DFT results

formula; case; method; remark; result
the reaction Ru(C2H5)Cl(CO)3* → Ru(C2H4)Cl(CO)3* + H* on Ru(0001); -; r²SCAN+rVV10//rev-vdW-DF2; "this method puts whole depositions too far uphill; a ligand is bound by another atom than usual"; reaction energy (each species adsorbed separately) -0.78 eV
clean Mo(110); "reaction GaMe3 → GaMe2* + Me* (GaMe3 = trimethylgallium) at a full inhibitor layer of butanethiol (bound by BuSH → C4H9S* + ½ H2; 5.9 per nm²), less one molecule per cell,, supercell area of 1.54 nm²"; rev-vdW-DF2//r²SCAN+rVV10; not checked against measurements; reaction energy (from the separated reactants to the adsorbed products) -0.60 eV